Simulation summary

formula  symmetry  method  remark  mixing energy relative to Sc2O3 and Y2O3 in the Pnma structure [meV per atom]
Y7ScO12  Pm  mBEEF  doubtful: it includes the strain energy of another functional's geometry  20.49